the reaction Ru(PhEt)(chd)* → Ru(cyclo[CH2CHCHCHCHCH])(PhEt)* + H* on Ru(0001) precovered with 3.8 NH per nm², 1.59 nm² cell, PhEt: ethylbenzene, chd: 1,3-cyclohexadiene
functional: harmonic transition-state theory on optB88-vdW//rev-vdW-DF2
remark: the same calculation in rev-vdW-DF2 missed its lab check on clean surfaces' barriers; any barrier to entering the layer is left out; may be too fast, as any rise to the separated fragments isn't counted
log₁₀ of the reaction probability per gas-surface collision at 300 °C, without blocking by the layer: -1.2

reaction Rh(C2H4)2(Cp)* → Rh(cyclo[CCHCHCHCH])(C2H4)2* + H* on Rh(111) precovered with 5.7 NH per nm², surface cell area 1.57 nm²
functional: harmonic transition-state theory on RPBE//rev-vdW-DF2
remark: any barrier to entering the layer is left out; may be too fast, as any rise to the separated fragments isn't counted
log₁₀ of the reaction probability per gas-surface collision at 300 °C, without blocking by the layer: -18.3

MoF6(a) → MoF5(a) + F(a) on the Mo(110) surface with a preadsorbed fluorine density of 10.7 atoms/nm², surface cell area 1.12 nm²
functional: harmonic transition-state theory on rev-vdW-DF2
remark: this method missed its lab check on clean surfaces' barriers; the layer has a lower arrangement that the search missed; the layer rearranges into a higher form than its reference, and a lower one may exist; any barrier to entering the layer is left out; DFT didn't follow the whole path; may be too fast, as any rise to the separated fragments isn't counted
log₁₀ of the reaction probability per gas-surface collision at 300 °C, without blocking by the layer: 0.0

reaction Ir(acac)3* → Ir(acac)2* + acac* on Ir(111) precovered with 1.2 acac per nm², 1.61 nm² cell, acac: acetylacetonate
functional: harmonic transition-state theory on optB88-vdW//rev-vdW-DF2
remark: the same calculation in rev-vdW-DF2 missed its lab check on clean surfaces' barriers; the barrier may be far too high, as the path may not begin at the reactant's lowest pose; any barrier to entering the layer is left out; DFT didn't follow the whole path; may be too fast, as any rise to the separated fragments isn't counted
log₁₀ of the reaction probability per gas-surface collision at 300 °C, without blocking by the layer: -3.9